Calculated properties

Mn2Pd3Au2 (C2/m) | r2SCAN | net moment: 0.00 μB/atom
Na3 Pa1 Se6 U2 (C2/m) | r2SCAN+rVV10 | net moment: 0.00 μB/atom
Ac1 O6 Rh1 Sn1 (P-31c) | r2SCAN | net moment: 0.22 μB/atom
Ni1 Rh4 Sb3 Sr2 (P-4m2) | r2SCAN | net moment: 0.11 μB/atom
B2 Ga1 Mn2 (Cmmm) | r2SCAN | net moment: 0.00 μB/atom
Cu1 Ni2 Se3 (P2₁/m) | r2SCAN+rVV10 | net moment: 0.00 μB/atom
F6 Re1 Zn1 (R-3) | r2SCAN | net moment: 0.00 μB/atom
ZnCr2PaO8 (F222) | r2SCAN+U | net moment: 0.25 μB/atom